Simulation summary

## monoclinic ZrO2 in P21/c, Ni on Zr's site, charge -2, spin 1, about C1 symmetry, nucleus: Ni with 5 O at 1.98 to 2.27 Å, part of the defect and with the most spin
hybrid DFT (HSE06) results
remark: not checked against measurements; the sign means little, as η is near 1
eQV_zz/h for ⁶¹Ni: 8.27 MHz
nuclear quadrupole coupling asymmetry η: 0.96